{"formula": "distrontium divanadate (Sr₂V₂O₇)", "sg": "C2/m", "case": "(110) face, 17.6 Å film", "xc": "DFT-PBEsol", "EA [eV]": 3.1}
{"formula": "BaZrN2", "case": "(100) film, about 10 Å thick", "xc": "vdW-DF3-opt2", "EA [eV]": 1.9}
{"formula": "VPtSe4", "case": "P substituting for Se (site 3 of 4) in a sheet, 12.5% P", "xc": "HSEsol", "remark": "doubtful", "EA [eV]": 4.7}
{"formula": "cesium hexafluoroaurate(V) (CsAuF₆)", "sg": "R3̄m", "case": "(112̄0) face, 16.1 Å film", "xc": "PBEsol+D3", "EA [eV]": 6.7}
{"formula": "CdZnS₂", "sg": "Pmc2₁", "case": "(110) face, 6.8 Å film", "xc": "DFT-PBEsol", "EA [eV]": 4.1}
{"formula": "Cd3HgSe4", "sg": "Pmc21", "case": "(110) surface, 11.3 Å film", "xc": "DFT-PBEsol", "EA [eV]": 4.6}
{"formula": "CaAuSb", "case": "(10-10) film, about 8 Å thick, with Ag for the outermost Au", "xc": "N12-SX", "EA [eV]": 3.6}
{"formula": "Cu₂SiS₃", "sg": "Cmc2₁", "case": "(110) face, 16.3 Å film", "xc": "DFT-r2SCAN", "EA [eV]": 4.1}
{"formula": "dicopper trioxide (Cu₂O₃)", "sg": "Fdd2", "case": "(110) face, 14.9 Å film", "xc": "r2SCAN+rVV10", "EA [eV]": 7.2}
{"formula": "NaLiBe₂P₂", "sg": "P3̄m1", "case": "(112̄0) face, 9.1 Å film", "xc": "DFT-r2SCAN", "EA [eV]": 3.0}
{"formula": "InCu₃O₂", "sg": "Cmce", "case": "(010) face, 11.0 Å film", "xc": "DFT-r2SCAN", "EA [eV]": 4.2}
{"formula": "CdHg3Te4", "sg": "R3m", "case": "(11-20) surface, 6.9 Å film", "xc": "DFT (LDA)", "EA [eV]": 4.0}